Simulation summary

Sc4IrCoNi2 (11-20) (#166), 8.9 Å thick film / hybrid DFT (HSE06) / work function 3.77 eV
MnFe2PdNi2 (110) (#99), 3.7 Å thick film / DFT (r2SCAN) / work function 4.55 eV
Sr3MnN3 (P63/m), (0001) surface, 5.2 Å film / DFT (r2SCAN) / work function 2.56 eV
Ag4Cu, slab cut parallel to the (001) plane, ~11 Å thick ({103} of the parent tetragonal lattice) / BEEF-vdW / work function 4.35 eV
TiV (001) (#129), 6.4 Å thick film / TM (remark: doubtful: the cell isn't fully relaxed) / work function 3.52 eV
BaZnGa (11-20) (#194), 8.7 Å thick film / DFT (PBEsol) / work function 3.00 eV
Pt8Ge (100) (#139), 8.3 Å thick film / SCAN+rVV10 / work function 5.32 eV
BeOsSi (I4mm), (100) surface, 8.9 Å film / SG4 / work function 4.48 eV